Compound & System & Theory & Remark & Result \\
\hline
monoclinic HfO2(001) fluorinated with 7.6 bridging F/nm² & recoil ejection of HfF from the surface, outward-normal kick to the whole HfF group incl. shared ligands, 4 Hf-O, 1 Hf-F and 1 F-Hf bonds to the surface, Hf 1.13 Å below the highest atom, 1.06 nm² cell, 0 K, one trajectory, 14.26 eV recoil, departing fragment = kicked atoms plus ligands that stayed on them, minus any that broke away & r²SCAN molecular dynamics & may be off, as the trajectory didn't conserve energy well & elevation gain of the departing fragment at 15.18 fs 0.55 angstrom; elevation gain of the departing fragment at 31.57 fs 1.07 angstrom; elevation gain of the departing fragment at 49.51 fs 1.57 angstrom; elevation gain of the departing fragment at 69.26 fs 2.03 angstrom; elevation gain of the departing fragment at 98.45 fs 2.52 angstrom; elevation gain of the departing fragment at 137.65 fs 3.03 angstrom \\
Si0.5Ge0.5(100)-(2×1):H surface (initially one H per dimer atom) with HF added at a coverage of 4.9 nm⁻² & recoil ejection of SiF3 from the surface, kick along the outward normal to the group SiF3 as a whole, which has 1 Si-Ge bond to the surface and whose Si lies 1.44 Å below the highest atom, 1.22 nm² cell at 0 K, one trajectory after a recoil of 4.797 eV, the departing fragment being the kicked atoms with any ligands that hung on them, less any that have broken away & r²SCAN molecular dynamics & may be off, as the trajectory didn't conserve energy well & elevation gain of the departing fragment at 170.8 fs 3.51 angstrom; elevation gain of the departing fragment at 227.8 fs 4.00 angstrom \\
clean Mo(110) surface after addition of 10.7 H/nm² & recoil ejection of MoH from the surface, MoH kicked as a unit along the outward surface normal, shared ligands included, 10 Mo-Mo, 2 Mo-H and 2 H-Mo surface bonds, Mo 1.06 Å below the topmost atom, 0.84 nm² supercell, T = 0 K, one 8.915 eV recoil trajectory, fragment taken as the kicked atoms with whatever ligands clung to them, less any lost & r²SCAN molecular dynamics & - & elevation gain of the departing fragment at 13.89 fs 0.57 angstrom; elevation gain of the departing fragment at 27.09 fs 1.05 angstrom; elevation gain of the departing fragment at 40.98 fs 1.51 angstrom; elevation gain of the departing fragment at 57.6 fs 2.00 angstrom; elevation gain of the departing fragment at 77.4 fs 2.51 angstrom; elevation gain of the departing fragment at 101.6 fs 3.00 angstrom \\
fluorinated anatase TiO2(001), with 4.7 terminal F per nm² & recoil ejection of TiF from the surface, kick along the outward normal to the group TiF as a whole, which has 4 Ti-O bonds to the surface and whose Ti lies 1.45 Å below the highest atom, 1.28 nm² cell at 0 K, one trajectory after a recoil of 15.42 eV, the departing fragment being the kicked atoms with any ligands that hung on them, less any that have broken away & r²SCAN molecular dynamics & - & elevation gain of the departing fragment at 94.18 fs 3.53 angstrom; elevation gain of the departing fragment at 111.55 fs 4.02 angstrom; elevation gain of the departing fragment at 131.7 fs 4.53 angstrom \\
initially bare amorphous InGaZnO4, then modified (added HCl: 12.0 per nm²) & recoil ejection of Ga(OH2) from the surface, kick along the outward normal to the group Ga(OH2) as a whole, which has 4 Ga-O bonds to the surface and whose Ga lies 6.90 Å below the highest atom, 1.16 nm² cell at 0 K, one trajectory after a recoil of 20.41 eV, the departing fragment being the kicked atoms with any ligands that hung on them, less any that have broken away & r²SCAN molecular dynamics & may be off, as the trajectory didn't conserve energy well; a learned potential made the glass & elevation gain of the departing fragment at 8 fs 0.53 angstrom; elevation gain of the departing fragment at 16.69 fs 1.04 angstrom; elevation gain of the departing fragment at 25.59 fs 1.50 angstrom; elevation gain of the departing fragment at 36.77 fs 2.00 angstrom; elevation gain of the departing fragment at 50.63 fs 2.55 angstrom; elevation gain of the departing fragment at 63.56 fs 3.01 angstrom \\
initially clean asymmetric-dimer Ge(100)-p(2×2) with O added to a coverage of 3.1 × 10¹⁴ atoms/cm² & recoil ejection of Ge from the surface, kick along the outward normal to the Ge atom, which has 1 Ge-Ge and 3 Ge-O bonds to the surface and is outermost, 1.28 nm² cell at 0 K, one trajectory after a recoil of 4.322 eV, the departing fragment being the kicked atoms with any ligands that hung on them, less any that have broken away & r²SCAN molecular dynamics & may be off, as the trajectory didn't conserve energy well & elevation gain of the departing fragment at 16.39 fs 0.53 angstrom; elevation gain of the departing fragment at 34.39 fs 1.00 angstrom; elevation gain of the departing fragment at 58.39 fs 1.52 angstrom; elevation gain of the departing fragment at 88.39 fs 2.03 angstrom; elevation gain of the departing fragment at 124.39 fs 2.52 angstrom; elevation gain of the departing fragment at 169.39 fs 3.00 angstrom \\
Cl-terminated Si(100)-(2×1) (one Cl per dimer atom) & recoil ejection of SiCl from the surface, kick 50° from the outward normal at a random open azimuth to the group SiCl as a whole, which has 3 Si-Si bonds to the surface and whose Si lies 1.94 Å below the highest atom, 1.18 nm² cell at 0 K, one trajectory after a recoil of 8.587 eV, the departing fragment being the kicked atoms with any ligands that hung on them, less any that have broken away & r²SCAN molecular dynamics & may be off, as the trajectory didn't conserve energy well & elevation gain of the departing fragment at 589.18 fs 3.51 angstrom \\
HF-modified α-quartz SiO2(0001) (initially bare, siloxane-bridged, 4.9 HF/nm²) & recoil ejection of SiF2 from the surface, SiF2 launched outward along the surface normal with 17.77 eV, all its atoms at one velocity, 2 Si-O surface bonds, Si 1.34 Å below the highest atom, 1.44 nm² cell at 0 K, single run, the outgoing fragment being the kicked atoms with any ligands still hanging on, minus any that broke away & r²SCAN molecular dynamics & may be off, as the trajectory didn't conserve energy well & elevation gain of the departing fragment at 7.51 fs 0.53 angstrom; elevation gain of the departing fragment at 16.42 fs 1.07 angstrom; elevation gain of the departing fragment at 25.98 fs 1.52 angstrom; elevation gain of the departing fragment at 42.45 fs 2.03 angstrom; elevation gain of the departing fragment at 78.45 fs 2.51 angstrom; elevation gain of the departing fragment at 153.45 fs 3.00 angstrom \\